First-principles data

Ru(0001)-(2×2) with 0.25 ML of O in hcp sites, Cl atom (in Cl4W; bonded to W) of reacted WCl6 (split into Cl4W (on O and Ru) and 2 × Cl (on Ru)), surface coverage 0.99 nm⁻²
functional: r2SCAN on r2SCAN+rVV10 geometries
remark: other products may be lower
Bader charge of Cl (ground state): -0.52 e
Bader charge of Cl (with the core hole, counting its charge): 0.03 e
adsorbate's gain of Bader electrons with the core hole (which overstates the charge transfer): 0.90

the reaction SiCl4* → SiCl3* + Cl* on Ni-terminated δ-Ni2Si(100) (axes b < a < c) precovered with 13.4 Si per nm², 1.05 nm² cell
functional: RPBE//rev-vdW-DF2
remark: the saddle is mainly another motion than the bond's breaking; it binds differently on the clean surface; the clean surface's value is doubtful
energy of the transition state less that on the clean surface, both relative to the gas: 0.47 eV

fluorite calcium fluoride, substitutional Na impurity at the Ca site complexed with a substitutional Na impurity at the Ca site, lowest-energy configuration for each charge state
functional: DD-r2SCAN
remark: the spin is unsure; not checked against measurements
relaxation volume (charge 0): 3.8 Å³

wurtzite aluminum nitride (space group No. 186), substitutional Be impurity at the Al site complexed with a substitutional Y impurity at the Al site, charge 0, spin 1/2, about C1 symmetry, nucleus: N with 4 Al at 1.85 to 1.90 Å, 2.83 Å from the atom with the most spin
functional: PBEsol on HSE06 geometries
isotropic ¹⁴N hyperfine coupling a: 0.35 MHz
axial ¹⁴N hyperfine coupling b (A∥ = a + 2b): 1.67 MHz
quadrupole coupling eQVzz/h of ¹⁴N: -0.27 MHz
net spin on the atom (in its Voronoi cell): 0.029 electrons

non-crystalline Ga-Zn oxide of metal composition Ga:Zn = 5:1, O atom (bonded to 3 Ga; 3.77 Å from the defect) at interstitial H (charge -1; as a hydroxyl; nearest metals Ga at 2.5 Å, Ga at 2.8 Å, Ga at 2.8 Å, Ga at 2.8 Å and Zn at 3.2 Å)
functional: HSE06 on r2SCAN geometries
remark: such values missed their lab check; a learned potential made the glass; metals trap two of the electrons
quadrupole coupling C_Q of ¹⁷O: 5.58 MHz

MgO (space group Fm-3m), interstitial Fe, charge +3, 5 unpaired electrons
functional: HSE
on-site force constant of Fe (in any direction): 33.7 eV/Å²

complex of TaH(CH3O)4 with CH3OSiH2SiH3 formed when Ta(CH3O)5 and Si2H6 exchange ligands in the gas phase, singlet state
functional: ωB97X-D3(BJ)
Ta-O distance (bond that the reaction breaks): 2.28 Å
Ta-O Mayer bond order (bond that the reaction breaks): 0.27
Si-H distance (bond that the reaction breaks): 2.33 Å
Si-H Mayer bond order (bond that the reaction breaks): 0.10
Ta-H distance (bond that the reaction forms): 1.84 Å
Ta-H Mayer bond order (bond that the reaction forms): 0.82

non-crystalline In-Zn oxide of metal composition In:Zn = 2:1, O atom (bonded to 3 In; 1.95 Å from the defect) at interstitial H (charge +1; as a hydroxyl; nearest metals In at 2.7 Å, In at 2.8 Å, Zn at 2.8 Å, In at 2.9 Å and In at 3.1 Å)
functional: HSE06 on r2SCAN geometries
remark: such values missed their lab check; a learned potential made the glass
quadrupole coupling C_Q of ¹⁷O: 3.05 MHz

rhodium silicide (RhSi) (space group No. 62), Br bound to the Si vacancy, Br adjacent to 6 Rh and 4 Si
functional: r2SCAN+rVV10 on rescaled r2SCAN geometries
remark: not checked against measurements; the lowest interstitial has a host atom off its site, which may take a high barrier to reach; the small cell strains the interstitial, raising its energy
binding energy of interstitial Br to the vacancy (positive if they attract, without zero-point energy): 5.44 eV
binding energy of interstitial Br to the vacancy (positive if they attract, with zero-point energy from r2SCAN): 5.44 eV

CH3CHOH adsorbate on Mo(110) precovered with ethylcyclopentadienyl at an areal density of 2.3 nm⁻², A = 1.75 nm²
functional: rev-vdW-DF2
O-H bond length within the adsorbate: 0.98 Å

the gas-phase ligand exchange Mo((CH3)3CN)2Cl2 + SiH3N(CH3)2 → Mo((CH3)3CN)2(N(CH3)2)Cl + SiH3Cl
functional: transition-state theory with Eckart tunneling on ωB97M-V//ωB97X-D3(BJ)
remark: not checked against measurements
log10 of the reaction probability per collision (100 °C, high-pressure limit): -8.7
log10 of the reaction probability per collision (200 °C, high-pressure limit): -8.4
log10 of the reaction probability per collision (300 °C, high-pressure limit): -8.1
log10 of the reaction probability per collision (400 °C, high-pressure limit): -7.9

bare rutile GeO2(110), ordered monolayer of the phosphonic acid C6H7O3P (R-PO(OH)2 → RPO3H* + H*, R = phenyl, H* on a surface anion), areal density 2.8 nm⁻², 1-molecule supercell
functional: r2SCAN+rVV10 on rev-vdW-DF2 geometries
remark: this kind of calculation missed its lab check; sensitive to the slab's thickness; such changes were mostly too negative
change in work function on coating (the step in the vacuum level, with no band bending): -2.64 eV

zinc-blende ZnS, interstitial H atom, chemical potentials referenced to the elemental phases
functional: HSE
remark: not checked against measurements
formation energy with Fermi level in mid gap: 1.43 eV
most stable charge with Fermi level in mid gap: 1 e
formation energy with Fermi level at valence band top (charge +1): -0.26 eV
formation energy with Fermi level at valence band top (charge -1): 4.15 eV

cubic boron arsenide, La–vacancy pair moving on the B sublattice, path: the lowest for long-range travel, charge -3
functional: r²SCAN
remark: not checked against measurements
lowest principal value of the saddle's elastic dipole less the ground state's orientation average (positive if it expands the crystal): -4.4 eV
middle principal value of the saddle's elastic dipole less the ground state's orientation average (positive if it expands the crystal): -2.2 eV
highest principal value of the saddle's elastic dipole less the ground state's orientation average (positive if it expands the crystal): 3.2 eV

Ta(NtBu)(NEt2)3 adsorbed on a free monolayer of h-BN, non-dissociative adsorption, θ = 0.74 nm⁻²
functional: r2SCAN+rVV10
remark: not checked against measurements
adsorption energy (negative if bound): -0.97 eV

bixbyite indium oxide (space group No. 206), substitutional N impurity at the O site complexed with a substitutional Zn impurity at the In site, charge +3, spin 1/2, on the In site with 6 O at a mean 2.19 Å, about C1 symmetry, nucleus: In with 6 O at 2.10 to 2.24 Å, 3.03 Å from the atom with the most spin
functional: PBEsol on HSE06 geometries
remark: the isotropic part lacks core polarization
isotropic ¹¹⁵In hyperfine coupling a: 165 MHz
axial ¹¹⁵In hyperfine coupling b (A∥ = a + 2b): 7.74 MHz

amorphous indium gallium zinc oxide with an atomic ratio of In:Ga:Zn = 3:2:1, O atom (bonded to 3 In and 1 Ga; 3.69 Å from the defect) at interstitial H (charge -1; as H on metal; nearest metals In at 1.8 Å, Ga at 2.0 Å, Zn at 2.0 Å, Ga at 2.8 Å and Ga at 3.1 Å)
functional: r²SCAN
remark: not checked against measurements; a learned potential made the glass; usually not the lowest form at this charge; without the cell's charged background, about 0.2 eV higher per unit of positive charge; with the core hole its sign may differ
initial-state O 1s binding-energy shift (relative to its element's mean in the defect-free film): 0.26 eV
initial-state O 1s binding-energy shift (relative to the same atom without the defect): -0.06 eV

amorphous In-Ga-Zn oxide (In:Ga:Zn = 1:1:2), O atom (bonded to 1 In, 1 Ga and 1 Zn; to 1 In, 1 Ga and 2 Zn without the defect; 3.60 Å from the defect) at an O vacancy (charge +2; the missing O was bonded to 1 Ga and 3 Zn; nearest metals Zn at 1.7 Å, Zn at 2.4 Å, Ga at 2.4 Å, Zn at 3.0 Å and Ga at 3.3 Å)
functional: HSE06 on r2SCAN geometries
remark: such values missed their lab check; a learned potential made the glass; includes a lasting rearrangement of the glass
quadrupole coupling C_Q of ¹⁷O: 5.94 MHz

tungsten mononitride (WN) (space group No. 221), interstitial Ga atom
functional: PBEsol on r2SCAN geometries
remark: not checked against measurements
solution energy (against bulk Ga): 1.30 eV

hydroxylated α-cristobalite SiO2(101) surface with a single-silanol density of 4.9 OH/nm², etch step (*NH)(*O)2SiF + HF(g) + NH3(g) → (*O)2SiF2···*NH2 + NH3(g) (HF adding across the Si-N back bond, with NH3 as the proton's relay; NH in place of one of the site's O neighbours), cell area 1.63 nm²
functional: r2SCAN+rVV10
zero-point correction to the reaction energy (from the separated reactants to the separated products): 0.16 eV

P21/c monoclinic phase of ZrO2 with Y dopants on 12.5% of cation sites and W co-dopants on 6.25%, σ = 0, single SQS configuration, Zr26Y4W2O64
functional: HSE06 on r2SCAN+rVV10 geometries
remark: not checked against measurements
highest filled level relative to the polar Pca21 phase's (aligned at the anions): 0.00 eV
lowest empty level relative to the polar Pca21 phase's (aligned at the anions): 0.07 eV

amorphous indium gallium zinc oxide with an atomic ratio of In:Ga:Zn = 2:1:3, O atom (neighbours In at 2.12 Å (which has 6 O), In at 2.13 Å (6 O), In at 2.21 Å (6 O), In at 2.26 Å (6 O)), undefected host, quenched structure no. 7, broadening width 1 eV, energies corrected to reproduce the experimental peak in ZnO
functional: r2SCAN with half a core hole
remark: not checked against measurements; a learned potential made the glass
peak cross-section of the O K-edge absorption (1st of 3 peaks): 1.28 Mb
peak cross-section of the O K-edge absorption (2nd of 3 peaks): 1.00 Mb
peak cross-section of the O K-edge absorption (3rd of 3 peaks): 0.98 Mb

non-crystalline In-Zn oxide of metal composition In:Zn = 1:5, O atom (bonded to 1 In and 3 Zn; 3.21 Å from the defect) at an O vacancy holding one H (charge +1; as H on metal; the missing O was bonded to 4 Zn; nearest metals Zn at 1.9 Å, Zn at 2.0 Å, Zn at 2.2 Å, Zn at 2.3 Å and Zn at 2.7 Å)
functional: r²SCAN
remark: such values missed their lab check; a learned potential made the glass; the sign means little, as η is near 1
quadrupole coupling C_Q of ¹⁷O: 2.49 MHz
field-gradient asymmetry η: 0.93

isolated Au adatom on the bare TaC(100) surface
functional: r2SCAN+rVV10
distance to the nearest Ta atom (at the easiest hop's saddle): 2.61 Å
height above the clean surface's outermost atom (at the easiest hop's saddle): 2.42 Å
Bader charge (at the easiest hop's saddle): -0.53 e
magnitude of its Hirshfeld spin moment (at the easiest hop's saddle): 0.00 μB

O-deficient site (V_O) with added S close to the a-SiO2/a-InGaZnO4 interface, distance from interface 2 into the amorphous InGaZnO4: 0.7 Å
functional: HSE
remark: one site in one model
net spin moment (charge state +1): 1 μB
length of the S atom's shortest bond, to Si (charge state +1): 2.140 Å
intrinsic atomic orbital (IAO) charge of the S atom (charge state +1): -0.21 e
largest Hirshfeld spin of one atom, on S (charge state +1): 0.54 μB

near-interface oxygen interstitial in a-HfO2/ML-MoS2, 0.2 Å into the monolayer MoS2 from interface 2, bonded to 1 Hf + 1 S at charge 0, bonded to 1 H + 2 Hf at charge -2
functional: HSE06+D3(BJ)
remark: one site in one model; a metastable level; this method missed its lab check
transition level above valence band of monolayer MoS2 (0/-1): 2.11 eV
transition level below conduction band of monolayer MoS2 (0/-1): 0.01 eV
transition level above valence band of amorphous HfO2 (0/-1): 3.02 eV
transition level below conduction band of amorphous HfO2 (0/-1): 2.53 eV

amorphous indium gallium zinc oxide with an atomic ratio of In:Ga:Zn = 2:1:2, O atom (bonded to 2 In and 1 Zn; 3.22 Å from the defect) at an O vacancy (charge +2; the missing O was bonded to 1 In, 1 Ga and 2 Zn; nearest metals Ga at 2.1 Å, Zn at 2.4 Å, In at 2.6 Å, Zn at 2.8 Å and In at 3.1 Å)
functional: r²SCAN
remark: such values missed their lab check; a learned potential made the glass; includes a lasting rearrangement of the glass
quadrupole coupling C_Q of ¹⁷O: 3.98 MHz
field-gradient asymmetry η: 0.58

the reaction HCOOH* → HCOO* + H* on Ir(211) precovered with 1.6 (EtCp) per nm², 1.82 nm² cell
functional: harmonic transition-state theory on optB88-vdW//rev-vdW-DF2
remark: the same calculation in rev-vdW-DF2 missed its lab check on clean surfaces' barriers
log10 of the forward rate constant in s⁻¹ (200 °C): 13.0
log10 of the forward rate constant in s⁻¹ (300 °C): 13.1
log10 of the forward rate constant in s⁻¹ (400 °C): 13.1
log10 of the backward rate constant in s⁻¹ (300 °C, per site at unit coverages): 2.4

copper (Cu) (space group No. 225), cleavage along a (111) plane doped with Al at Cu sites, 2.01 Al atoms/nm² (1 per 9 primitive surface cells), charge-neutral supercell, cleaved between atomic layers 2.06 Å apart
functional: r²SCAN
remark: not checked against measurements
relaxed work of separation (both faces together): 3.08 J/m²

TiN/AlN/TiN stack in short circuit ((0001)-oriented wurtzite film, Ti-terminated (111) electrodes), 8 cation planes thick, rock-salt TiN strained to fit the film, abrupt single-domain model, with 1/3 N removed for each outermost cation at its top interface, polarized toward the top interface
functional: LDA on r2SCAN+rVV10 geometries
remark: not checked against measurements; sensitive to spin; sensitive to spin in the reference capacitor
shift of the top interface's electron barrier from the stoichiometric interface's: -0.61 eV

(0001) surface of β-Si3N4 with NH2 and NH coverages of 6.0 and 6.0 nm⁻², Sb atom (in C4H10O2Sb; bonded to 2 O, and to N of the surface) of the adsorbed product of the step N-H* + Sb(OEt)3 → N-Sb(OEt)2* + EtOH, surface coverage 0.67 nm⁻²
functional: r2SCAN+rVV10
remark: the product may have lower forms
shortest bond length Sb-O: 1.97 Å
longest bond length Sb-O: 1.98 Å
bond length Sb-N (to the surface): 1.99 Å
height above the adsorbate-free surface's top heavy atom: 1.8 Å

reaction SiHCl3* → SiHCl2* + Cl* on Si-terminated PtSi(011) (axes b < a < c) precovered with 6.3 Cl per nm², A = 1.58 nm²
functional: harmonic transition-state theory on r2SCAN+rVV10//rev-vdW-DF2
remark: the same calculation in rev-vdW-DF2 missed its lab check on clean surfaces' barriers; the barrier may be too high, as the path starts above the reactants' lowest state; the surface itself rearranges
log10 of the forward rate constant in s⁻¹ (200 °C): -14.5
log10 of the forward rate constant in s⁻¹ (300 °C): -9.9
log10 of the forward rate constant in s⁻¹ (400 °C): -6.7
log10 of the reaction probability per collision from the gas (300 °C, if the layer doesn't block it): -23.3